DFT results

Crystal & Space group & Case & Method & Remark & Result \\
\hline
zinc-blende boron arsenide & - & B-site P (P_B), net charge +1, 1 unpaired e⁻, 1E20 defects/cc, free-carrier scattering omitted & PBEsol (partly with r2SCAN force constants) + T-matrix and Boltzmann transport & the same calculation in r2SCAN missed its lab check on dopants that give free carriers; leaves out scattering by the defect's spin or reorientation; rough, as its electronic state depends on the k-points & ⟨τ_ph-def⁻¹⟩ at 1.5 THz (IFC perturbation only) 2.0 ns⁻¹; ⟨τ_ph-def⁻¹⟩ at 2 THz (IFC perturbation only) 11 ns⁻¹; ⟨τ_ph-def⁻¹⟩ at 3 THz (IFC perturbation only) 290 ns⁻¹; ⟨τ_ph-def⁻¹⟩ at 4 THz (IFC perturbation only) 73 ns⁻¹; ⟨τ_ph-def⁻¹⟩ at 6 THz (IFC perturbation only) 48 ns⁻¹; ⟨τ_ph-def⁻¹⟩ at 8 THz (IFC perturbation only) 41 ns⁻¹ \\
Mo vacancy near the interface of h-BN on monolayer MoS2 & - & z = 3.1 Å into the ML MoS2 from interface 2, site with 6 S nearest neighbours & TASK & one site in one model; one charge is only metastable; the carrier is trapped on other atoms nearby; not converged with the cell's size; the same calculation in HSE06 missed its lab check & E(-2/-3) − E_v, 1L-MoS2 2.42 eV \\
Ni in place of one Mo atom 2.1 Å below the Mo(110) surface & - & - & rev-vdW-DF2 & this method missed its lab check on pure metals & substitutional formation energy referenced to ferromagnetic solid Ni and to solid Mo 0.78 eV; energy of segregation from the corresponding site 4.4 Å deep to this site (negative if favorable) -0.07 eV \\
orthorhombic La2Li2Ge3 & Cmcm & at the r2SCAN equilibrium geometry, lattice constants ordered a < c < b & r2SCAN + Boltzmann transport with a constant mean free path & this method missed its lab check; the bands' parts of the mean Hall coefficient nearly cancel, so unequal scattering could change even its sign; so anisotropic that a polycrystal's value can lie far from the mean & Hall carrier density at 295 K from the absolute value of the average Hall coefficient 0.667 ×10²² cm⁻³; μ_Hall/ℓ (T = 295 K, MFP ℓ in nm) 1.26 cm²/(V s) \\
substitutional N at the O site in low-density amorphous InGaZnO4 (ρ = 5.24 g/cm³) & - & in place of an O atom that had two Ga neighbors at 1.86 and 1.88 Å and one Zn neighbor at 2.04 Å & r2SCAN & a learned potential made the glass; not checked against measurements, and a related check on crystals missed; a single hole may be bound too weakly; one site in one model & (+/0) charge transition level below the CBM 1.19 eV; (0/−) charge transition level below the CBM 0.34 eV; (+/0) charge transition level above the VBM 0.37 eV; (0/−) charge transition level above the VBM 1.22 eV \\
an isolated pair of neutral K and Re atoms & - & lowest electronic state found, relative to the separate atoms & scalar-relativistic ωB97M-V & not checked against measurements & interatomic potential at 0.3 Å 8181.4 eV; interatomic potential at 0.35 Å 5469.9 eV; interatomic potential at 0.4 Å 3767.1 eV; interatomic potential at 0.45 Å 2643.7 eV; interatomic potential at 0.5 Å 1899.2 eV; interatomic potential at 0.6 Å 1050.9 eV \\
wet chemical oxidation of the Ge-Si bond in SiGe (cluster model Ge(SiH3)(OH)2-SiH3) by ClO⁻ in water & - & stepwise oxidation mechanism, 3 additional explicit waters, etchant concentration 1 mol/L & B3LYP-D4/C-PCM & this method missed its lab check; ωB97M-V's barriers for Ge and SiGe are far above those from measured etch rates & increase in Gibbs energy at 25 °C across the pair of points setting the barrier in ωB97M-V 36.5 kJ mol⁻¹ \\
Si(111), with one H on each top Si atom, then modified (added HF: 2.6 per nm²) & - & recoil ejection of SiF3 from the surface, kick along the outward normal to the group SiF3 as a whole, which has 1 Si-Si bond to the surface and whose Si lies 0.65 Å below the highest atom, 1.15 nm² cell at 0 K & HSE06 on r2SCAN geometries & the same calculation in r2SCAN missed its lab check on differences between elements' cohesive energies & neutral SiF3 removal energy at frozen geometry 3.23 eV \\
clean TiN(100) slab versus an a-Si3N4 slab with mixed termination (4.3 NH2 + 4.3 NH per nm²) & - & initial uptake of TiCl4 after the inhibitor acetic acid (100 Pa; a full layer wherever it stays), 10 Pa precursor partial pressure & transition-state theory on optB88-vdW//r2SCAN+rVV10 (no better than guessing on published processes) & r2SCAN+rVV10 missed its lab check on sticking probabilities; first steps on ideal surfaces, not a film's selectivity; one patch of a glass that a learned potential made; the limits are for a further step that takes 1 s or no time; the slab has a lower form; this approach missed its lab check on selectivity; uptake on TiN(100) is rough & lower bound on log10 of the TiN(100):Si3N4 uptake-rate ratio at 150 °C -7.6; lower bound on log10 of the TiN(100):Si3N4 uptake-rate ratio at 250 °C -8.8; lower bound on log10 of the TiN(100):Si3N4 uptake-rate ratio at 350 °C -9.6; upper limit of the common logarithm of the ratio of the uptake rate on the (100) surface of TiN to that on Si3N4 at 150 °C 3.4; upper limit of the common logarithm of the ratio of the uptake rate on the (100) surface of TiN to that on Si3N4 at 250 °C 2.7; upper limit of the common logarithm of the ratio of the uptake rate on the (100) surface of TiN to that on Si3N4 at 350 °C 2.2 \\
isolated I⁰–Bi⁰ atom pair & - & head-on impact, CM-frame energies, lowest electronic state obtained & scalar-relativistic MP2 & not checked against measurements & turning-point distance for a collision energy of 300 eV 1.063 Å \\
w-aluminum nitride & - & H-N pair (H_i–N_i), charge +1, spin 1/2, about C1 symmetry, nucleus: N with 4 Al at 1.85 to 1.90 Å, 2.77 Å from the atom with the most spin & r2SCAN on HSE06 geometries & - & e²Qq/h (¹⁴N) -0.44 MHz; integrated spin magnetization in the atom's Voronoi volume 0.026 electrons \\
SiFI(ads) → SiI(ads) + F(ads) on CoSi(100) with mixed Co/Si termination & - & - & r2SCAN+rVV10//rev-vdW-DF2 & not checked against measurements; the slab's lower magnetic state isn't used & reaction energy E_rxn, non-interacting separate adsorbates 0.22 eV \\
EtCOOH adsorbed on bare Rh(111) & - & coverage 1.01 per nm², intact & r2SCAN+rVV10 & - & total Bader charge summed over the adsorbate atoms, net of nuclear charge 0.01 e; Δφ upon adsorption -1.03 eV \\
clean Ru(0001) & - & reaction [C4H7O]* + Hf(NEtMe)4 → NEtMe* + [C4H7O]Hf(NEtMe)3* (Hf(NEtMe)4 = tetrakis(ethylmethylamido)hafnium) at a full inhibitor layer of butanal (bound by butanal → C4H7O* + ½ H2; 3.8 per nm²), cell footprint 1.57 nm² & rev-vdW-DF2//r2SCAN+rVV10 & not checked against measurements; from a constrained structure, not a true saddle & E_TS − E(separated reactants) 1.47 eV; activation energy from the adsorbed state 2.15 eV \\
a free-standing (112) film of 8 cation layers cut from tetragonal (P42/nmc) HfO2 & - & indexed on a 3.6 × 3.6 × 5.2 Å cell, with 1 HCl taken up on each face per 36 Å² cell & r2SCAN+rVV10 & not checked against measurements; it may have no barrier to the lower form; only metastable & surface stress component parallel to the 5.04 Å lattice vector (positive = tensile) -1.84 N/m; in-plane surface stress normal to the 5.04 Å lattice vector (positive = tensile) 2.30 N/m; absolute value of the shear surface stress τ_xy with x parallel to the 5.04 Å lattice vector 0.64 N/m \\
amorphous SiO2 film surface with an areal OH density of 4.1/nm² & - & reaction O-H* + Mo(cht)(CO)3 → O-Mo(CO)3(cht·H)* (Mo(cht)(CO)3 = tricarbonyl(cycloheptatriene)molybdenum), cell footprint 1.45 nm² & optB88-vdW//r2SCAN+rVV10 & not checked against measurements; one patch of a glass that a learned potential made; the slab has a lower form & adsorbed-product state energy with respect to the isolated reactants -1.33 eV \\
Sc replacing a host Li atom at the 180° domain wall lying in the (11-20) plane of ferroelectric LiNbO3 (R3c) & - & Y wall, defect charge +2 e, site (0.25, 0.25, 0.25) of the paraelectric rhombohedral parent cell, A_wall = 82 Å² per defect & r2SCAN+rVV10 & - & shortest bond distance around Sc at the energetically preferred domain-wall site 2.03 Å; Bader partial charge of the scandium atom at its most favorable site at the domain wall 2.09 e; shortest bond distance around Sc in the more stable domain 2.04 Å; Bader charge on Sc in the energetically favoured domain 2.10 e \\
24-formula-unit anatase TiO2 cell containing 2 In_Ti and 1 oxygen vacancy (V_O) & - & lowest arrangement found, stress-free, space group Pmm2, the ideal anatase cell's axes a ≤ b, single domain at 0 K and fixed strain & LDA & the same calculation in r2SCAN+rVV10 missed its lab check & relative permittivity ε_r in the a direction from the D–E chord between ±1 MV/cm 54.8; P_ind along a at 1 MV/cm 4.76 μC/cm2; energy-storage density W at E = 1 MV/cm (E ∥ a) 2.32 J/cm³ \\
free-standing (111) slab of polar orthorhombic (Pca21) ZrO2 with 2 cation layers & - & bulk P along [001], H2O surface density of 4 per 46 Å² on each of the two faces & r2SCAN+rVV10 & not checked against measurements & average M–O_3c bond length on the negative polar face 2.12 Å; average Bader charge of 3-fold cation-coordinated oxygen at the negatively polarized surface -1.32 e; average M–O_4c bond length on the negative polar face 2.20 Å; average Bader charge of 4-fold cation-coordinated oxygen at the negatively polarized surface -1.35 e; d_avg(OH–cation) for 1-coordinate OH at the negative polar surface 2.06 Å; average Bader charge q_B of OH attached to 1 cation on the negatively polarised face -0.66 e \\
gas-phase ion-pair formation e⁻ + Ir(EtCp)(C2H4)2 → Ir(C2H4)2⁺ + EtCp⁻ + e⁻ & - & - & PBE0-D3(BJ)//ωB97X-D3(BJ) & not checked against measurements; a ground state's spin is unsure & minimum energy thermochemically required for the reaction at 0 K 9.60 eV \\
rutile titanium dioxide & - & O-site F (F_O), charge 0, spin 1/2, about Cs symmetry, nucleus: O with 3 Ti at 1.88 to 1.98 Å, 1.98 Å from the atom with the most spin & PBEsol on HSE06 geometries & the sign means little, as η is near 1 & nuclear quadrupole coupling constant of ¹⁷O 0.90 MHz \\
orthorhombic titanium disilicide (TiSi2) & Fddd & freestanding 0.85 nm thick membrane with (001) surface orientation, made, cell axes a, b, c in order of increasing length, number of atomic layers: 4 & PBEsol on rescaled r2SCAN geometries & this method missed its lab check on elements' work functions & workfunction ϕ 3.72 eV \\
thermal ALD of Ir on Ir(111) using IrH(PF3)4 and (CH3)2NNH2 & - & doses: 10 Pa for 2 s then 100 Pa for 10 s, with 5 s purges & a mean-field microkinetic model on r2SCAN+rVV10//rev-vdW-DF2 (worse than guessing on published processes) & this model missed its lab check; unlimited, CVD-like growth from an endless supply of gas & net growth per cycle of iridium at a deposition temperature of 300 °C 0.54 atoms/nm² \\
isolated Ni⁰–Hg⁰ atom pair & - & lowest state found, E_int/V_nn, with V_nn the nuclear repulsion energy & scalar-relativistic r2SCAN & not checked against measurements & interatomic screening function at 0.8 Å separation 0.0115; interatomic screening function at 0.9 Å separation 0.00792; interatomic screening function at 1 Å separation 0.00553; interatomic screening function at 1.1 Å separation 0.00389; interatomic screening function at 1.2 Å separation 0.00273; interatomic screening function at 1.3 Å separation 0.00189 \\